Calculated properties

Calculations on electrons in cubic cadmium indium sulfide with HSE06 + spin-orbit coupling yield a Seebeck coefficient α for a doping density of 1e+18/cm³ at 900 K of -394 μV K⁻¹, a Seebeck coefficient α for a doping density of 1e+19/cm³ at 900 K of -206 μV K⁻¹ and a Seebeck coefficient α for a doping density of 1e+20/cm³ at 900 K of -78 μV K⁻¹.